Q: What does GGA-PBEsol give for a (11-20) slab of RuIrSi4 (R-3m) (7.7 Å film)?
A: The average nearest-neighbor distance ⟨dNN⟩ is 2.399 Å, the z_max − z_min of the slab's atomic positions is 6.129 Å and the shortest interatomic distance is 2.363 Å.

Task: estimate the GGA-PBEsol result for a (10-10) slab of gallium mononitride (GaN) (11.0 Å film).
Answer: average nearest-neighbor distance ⟨dNN⟩ 1.891 Å, z_max − z_min of the slab's atomic positions 9.155 Å and shortest interatomic distance 1.812 Å

Q: What does r²SCAN give for a (10-10) slab of hexagonal diplatinum silicide (22.5 Å film)?
A: The average nearest-neighbor distance ⟨dNN⟩ is 2.404 Å, the z_max − z_min of the slab's atomic positions is 20.91 Å and the shortest interatomic distance is 2.300 Å.

Q: What does GGA-PBE give for a (001) slab of copper diphosphide (CuP2) (P2_1/c) (3.5 Å film)?
A: The average nearest-neighbor distance ⟨dNN⟩ is 2.201 Å, the z_max − z_min of the slab's atomic positions is 1.723 Å and the shortest interatomic distance is 2.142 Å.

Q: What does r2SCAN+D3(BJ) give for a 2D sheet of In6Se5S (Cm) (1 layer)?
A: The average nearest-neighbor distance ⟨dNN⟩ is 2.614 Å, the distance between the outermost atomic planes is 5.383 Å, the a is 3.991 Å and the b-axis lattice constant is 20.72 Å.

Q: What does rev-vdW-DF2 give for a 2D sheet of SnGeS2 (Pmc2_1) (4 layers)?
A: The average nearest-neighbor distance ⟨dNN⟩ is 2.511 Å, the distance between the outermost atomic planes is 19.14 Å and the average spacing between adjacent layers is 5.450 Å.

Q: What does GGA-PBE give for a (11-20) slab of NaLaOSe (R3m) (12.0 Å film)?
A: The average nearest-neighbor distance ⟨dNN⟩ is 2.460 Å, the z_max − z_min of the slab's atomic positions is 11.39 Å and the shortest interatomic distance is 2.156 Å.

Task: estimate the GGA-PBEsol result for a (101) slab of nickelous oxide (NiO) (P4_2/mmc) (4.9 Å film).
Answer: average nearest-neighbor distance ⟨dNN⟩ 1.800 Å, z_max − z_min of the slab's atomic positions 3.503 Å and shortest interatomic distance 1.754 Å

Q: What does GGA-PBEsol give for a (110) slab of TiTaSi4 (F222) (6.2 Å film)?
A: The average nearest-neighbor distance ⟨dNN⟩ is 2.441 Å, the z_max − z_min of the slab's atomic positions is 5.553 Å and the shortest interatomic distance is 2.374 Å.

Task: estimate the GGA-PBE result for a (0001) slab of trigonal tellurium (17.9 Å film).
Answer: average nearest-neighbor distance ⟨dNN⟩ 2.853 Å, z_max − z_min of the slab's atomic positions 15.18 Å and shortest interatomic distance 2.772 Å

Q: What does GGA-PBE give for the (11-20) surface of RhCo (R-3m) (7.9 Å film)?
A: The average nearest-neighbor distance ⟨dNN⟩ is 2.484 Å, the z_max − z_min of the slab's atomic positions is 6.521 Å and the shortest interatomic distance is 2.399 Å.

Task: estimate the GGA-PBE result for a (100) slab of Cu3BrI2 (Imm2) (8.5 Å film).
Answer: average nearest-neighbor distance ⟨dNN⟩ 2.485 Å, z_max − z_min of the slab's atomic positions 6.800 Å and shortest interatomic distance 2.399 Å

Q: What does GGA-PBEsol give for a (110) slab of tetragonal magnesium difluoride (9.8 Å film)?
A: The average nearest-neighbor distance ⟨dNN⟩ is 1.952 Å, the z_max − z_min of the slab's atomic positions is 9.118 Å and the shortest interatomic distance is 1.904 Å.

Q: What does GGA-PBE give for a (11-20) slab of In5PAs4 (R3m) (4.3 Å film)?
A: The average nearest-neighbor distance ⟨dNN⟩ is 2.593 Å, the z_max − z_min of the slab's atomic positions is 2.792 Å and the shortest interatomic distance is 2.514 Å.

Task: estimate the r2SCAN+D3(BJ) result for a sheet of TiSn3S7Se (Cm) (1 layer).
Answer: average nearest-neighbor distance ⟨dNN⟩ 2.499 Å, distance between the outermost atomic planes 3.037 Å, a 7.271 Å and b-axis lattice constant 12.61 Å

Q: What does GGA-PBE give for a (11-20) slab of LiGeSi (R3m) (5.8 Å film)?
A: The average nearest-neighbor distance ⟨dNN⟩ is 2.486 Å, the z_max − z_min of the slab's atomic positions is 4.613 Å and the shortest interatomic distance is 2.373 Å.

Task: estimate the GGA-PBEsol result for a (11-20) slab of MgZnO2 (P3m1) (8.2 Å film).
Answer: average nearest-neighbor distance ⟨dNN⟩ 1.921 Å, z_max − z_min of the slab's atomic positions 6.553 Å and shortest interatomic distance 1.862 Å

Task: estimate the GGA-PBEsol result for a (10-10) slab of Co3Cu3Al2 (R-3m) (3.5 Å film).
Answer: average nearest-neighbor distance ⟨dNN⟩ 2.324 Å, z_max − z_min of the slab's atomic positions 3.188 Å and shortest interatomic distance 2.256 Å

Task: estimate the GGA-PBEsol result for a (0001) slab of InCu3O2 (R-3m) (6.5 Å film).
Answer: average nearest-neighbor distance ⟨dNN⟩ 1.914 Å, z_max − z_min of the slab's atomic positions 4.084 Å and shortest interatomic distance 1.823 Å

Task: estimate the GGA-PBEsol result for the (100) surface of LiSbTe2 (P-421m) (11.0 Å film).
Answer: average nearest-neighbor distance ⟨dNN⟩ 2.906 Å, z_max − z_min of the slab's atomic positions 9.601 Å and shortest interatomic distance 2.865 Å

Task: estimate the GGA-PBEsol result for a (10-10) slab of TiWGe (P-62m) (6.1 Å film).
Answer: average nearest-neighbor distance ⟨dNN⟩ 2.521 Å, z_max − z_min of the slab's atomic positions 4.305 Å and shortest interatomic distance 2.465 Å

Task: estimate the PBE+D3(BJ) result for a sheet of Ag4BrClI2 (I4mm) (1 layer).
Answer: average nearest-neighbor distance ⟨dNN⟩ 2.746 Å, distance between the outermost atomic planes 3.743 Å and a 6.047 Å

Task: estimate the GGA-PBEsol result for the (100) surface of D023 ZrAl3 (I4/mmm) (6.0 Å film).
Answer: average nearest-neighbor distance ⟨dNN⟩ 2.820 Å, z_max − z_min of the slab's atomic positions 4.183 Å and shortest interatomic distance 2.789 Å

Task: estimate the GGA-PBEsol result for the (100) surface of In2GaAs3 (Imm2) (6.3 Å film).
Answer: average nearest-neighbor distance ⟨dNN⟩ 2.523 Å, z_max − z_min of the slab's atomic positions 4.763 Å and shortest interatomic distance 2.438 Å